* WSe2 (tungsten diselenide), 2D form, parallel-stacked bilayer, Se on top of W: DFT-LDA (remark: doubtful) ionization energy 5.2 eV
* BiSbSTe2, 2D form, 2L, parallel orientation, Te eclipsing Te: PBE+D3(BJ) (remark: doubtful) ionization energy 4.9 eV
* PtSSe, 2D form: DFT (PBE) (remark: doubtful) ionization energy 6.3 eV
* WSeTe, 2D form, bilayer, one layer rotated by 180°, Se at the hollow site: RPBE (remark: doubtful) ionization energy 3.9 eV
* BiSbSe2Te, 2D form, parallel-stacked bilayer, Se on top of Te: r2SCAN+D3(BJ) ionization energy 5.4 eV
* CoBr2 (cobalt(II) bromide), 2D form, two monolayers stacked with a 180° twist, bromine above deeper-lying bromine: LDA+U ionization energy 6.6 eV
* ordered In0.5Ga0.5Te, 2D form: PBE+D3 (remark: doubtful) ionization energy 5.4 eV
* SnS2 (tin disulfide), 2D form, bilayer, one layer rotated by 180°, S directly above Sn: revPBE+D3 ionization energy 6.7 eV
* GaSe (gallium selenide), 2D form: r2SCAN meta-GGA ionization energy 6.1 eV
* cadmium indium aluminum sulfide CdInAlS4, 2D form, two monolayers stacked with a 180° twist, sulfur above deeper-lying sulfur: RPBE+D3 (remark: doubtful) ionization energy 5.0 eV
* InS (indium monosulfide), 2D form, bilayer, 180° twist, S on top of S: optB88-vdW ionization energy 6.5 eV
* InSbTe3, 2D form, two monolayers stacked with a 180° twist, tellurium above deeper-lying tellurium: PBE+D3 (remark: doubtful: the k-points may have missed a band edge, or a crossing of bands) ionization energy 4.3 eV